crystal	space group	method	result	measured
H2As4O2S3	P1, no. 1	r²SCAN+D4	density 3.38 g/cm^3; energy relative to competing phases 82 meV/atom	-
Tl2GeTe2	R-3m, no. 166	r²SCAN+rVV10	density 7.87 g/cm^3; energy relative to competing phases 88 meV/atom; E_coh 2.93 eV/atom	-
LuCuSe2	P3m1, no. 156	r²SCAN+rVV10	density 7.52 g/cm^3; energy relative to competing phases 14 meV/atom; E_coh 4.88 eV/atom	LuCuSe2 (trigonal, P-3): density = 7.35 g/cm³ (X-ray)
cesium aluminate	Fd-3m, no. 227	r2SCAN meta-GGA	density 4.75 g/cm^3; energy relative to competing phases -175 meV/atom	-
ZnBeCl4	I-4, no. 82	DFT (PBE)	density 2.35 g/cm^3; energy relative to competing phases 10 meV/atom; E_coh 3.08 eV/atom	-
lithium tetrafluoroborate	Cmcm, no. 63	DFT (PBE)	density 2.33 g/cm^3; energy relative to competing phases 21 meV/atom; E_coh 5.04 eV/atom	LiBF4 (orthorhombic): density = 1.967 g/cm³
V2OF3	Amm2, no. 38	r²SCAN+U	density 4.15 g/cm^3; energy relative to competing phases 18 meV/atom	-
Fe7O9	C2/m, no. 12	r²SCAN+U	density 5.57 g/cm^3; energy relative to competing phases 75 meV/atom	-
Sr2CaI6	P42/mnm, no. 136	r²SCAN+rVV10	density 3.93 g/cm^3; energy relative to competing phases 44 meV/atom; E_coh 3.52 eV/atom	-
Gd8C4Br3	R-3m	r²SCAN+rVV10	density 7.72 g/cm^3; energy relative to competing phases 23 meV/atom; E_coh 5.61 eV/atom; density of states at the Fermi energy 0.28 per eV per atom	-
AlV2S4	I41md, no. 109	r2SCAN meta-GGA	density 3.37 g/cm^3; energy relative to competing phases 1 meV/atom; E_coh 4.82 eV/atom	-
KBa2GdTe4	Fmm2, no. 42	r²SCAN+rVV10	density 5.11 g/cm^3; E_coh 4.25 eV/atom	-